DFT results

- Cs2PbSbH [P21/m], (0 1 0) surface plane, 9.3 Å thick: DFT-HSE06 calculated E_g^dir 0.451 eV
- Hf4NiAl [I422]: DFT-r2SCAN a-axis lattice constant 6.714 Å, c 5.004 Å
- Mn3Sn2S2 [R-3m], neutral Sn vacancy defect (v_Sn) (6-fold site), 28-atom simulation cell: DFT-r2SCAN M_tot per cell 29.92 μ_B, max. atomic spin moment m_s 2.739 μ_B
- FeAsTe [P21/c], (100) surface, 11.2 Å film: DFT-HSE06 VBM depth below vacuum 5.68 eV
- Ba2Se3 [Cmc21], neutral Se vacancy defect (v_Se) (site 3 of 3), selenium-rich, 30 atoms/cell: PBEsol+D3(BJ) (remark: doubtful: it includes the strain energy of another functional's geometry) formation enthalpy 0.70 eV
- Fe5Al [C2/m], Mn substituting for Fe (next to 8 Fe), 1 in 20: DFT-PBEsol ΔE_sub 0.27 eV
- CaSb2F12 [C2], sheet, 2 layers: rVV10 m_e* 0.94 m_0
- V4GaGeC2 [P-6m2]: HSE12 density of states N(E) averaged over approximately E_F ± 0.2 eV 0.259 states/eV per atom
- Ir5Sn7 [I4mm], Ir-site Ru (Ru_Ir) (9-fold site), sublattice concentration 1/15: DFT (LDA) density of states N(E) averaged over approximately E_F ± 0.4 eV 0.422 states/eV per atom
- Mg2ScPd3 [P4/mmm], neutral H interstitial (H_i), 24-atom simulation cell: DFT-HSE06 density of states N(E) averaged over approximately E_F ± 0.4 eV 0.359 states/eV per atom
- Fe3Ga2 [R-3m], (10-11) surface plane, 8.3 Å thick: DFT-r2SCAN average nearest-neighbor distance 2.447 Å, vertical distance between the film's topmost and bottommost nuclei 7.949 Å, shortest interatomic distance 2.387 Å
- Mg4CuZn [I422], (1 0 0) surface plane, 16.4 Å thick: HSE12s (remark: doubtful: it includes the strain energy of another functional's geometry) E_surf 0.95 J/m²
- In6GaPAs6 [P1], neutral In vacancy defect (v_In) (site 4 of 6), 42-atom supercell, elemental reference states: SOGGA11 (remark: doubtful: it includes the strain energy of another functional's geometry) formation enthalpy 3.54 eV
- In2Ga2AlN5 [C2]: PET-OMat-S (machine-learned potential) Debye temperature from elastic wave velocities 529.9 K
- Co2Ag2Cu [R3m], neutral Co vacancy (next to 6 Ag and 6 Co), 35-atom cell: SOGGA11 density of states N(E) averaged over approximately E_F ± 0.4 eV 1.040 states/eV per atom, spin polarization near the Fermi level -68.41 %, M_tot per cell 21.54 μ_B, max. atomic spin moment m_s 1.734 μ_B
- SrPdMnGe2 [I-4m2], neutral Pd-on-Ge antisite (Pd_Ge), 25-atom simulation cell: vdW-DF-C09 density of states N(E) averaged over approximately E_F ± 0.4 eV 0.544 states/eV per atom, spin polarization near the Fermi level 7.11 %, M_tot per cell 16.41 μ_B, max. atomic spin moment m_s 3.571 μ_B
- Hf2NbC3 [P-3m1], (10-10) surface plane, 5.6 Å thick: DFT-HSE06 (remark: doubtful: the average over energy may be far from the value at the Fermi level itself, and can even change the other way) density of states N(E) averaged over approximately E_F ± 0.2 eV 0.239 states/eV per atom
- CsK3Te2Cl8I4 [P-4m2]: SevenNet-l3i5 (machine-learned potential) average volume per atom 37.0 Å³/atom
- MgSn3O4 [C2/m], freestanding sheet, layer count 1: rVV10 calculated E_g^dir 2.207 eV
- Pb4SnS5 [I4/m], (1 1 0) surface plane, 19.7 Å thick: EV93 VBM depth below vacuum 3.57 eV
- Ga4AlSb5 [I-4m2]: DFT-HSE06 a-axis lattice constant 4.351 Å, c 30.66 Å, density 5.234 g/cm^3, average nearest-neighbor distance 2.660 Å, shortest interatomic distance 2.659 Å
- PdPt3In4 [Im-3m]: DFT-PBEsol calculated band-gap energy 0.00 eV
- Ca2HFBrCl [I212121]: rVV10 G_VRH 19.99 GPa, VRH Young's modulus 49.79 GPa, highest Γ-point phonon frequency of the simulation cell 989.4 cm-1, energy of mixing ΔE_mix (reference states: Ca2HFBr2 and Ca2HFCl2, both in space group P-4m2) 10.26 meV per atom, ν_VRH 0.245
- NbSe2 [P-6m2], Nb-site Ir (Ir_Nb) (site 1 of 3), sublattice concentration 1/12: OFR2 (remark: doubtful: it includes the strain energy of another functional's geometry) ΔE_sub 1.71 eV